PBEsol predicts that a sheet of SnO has a CBM depth below vacuum of 2.52 eV.

r2SCAN gives CoAs6Te2 (space group P-62m, hexagonal) (remark: doubtful) a density of states at the Fermi level of 0.530 states/eV per atom.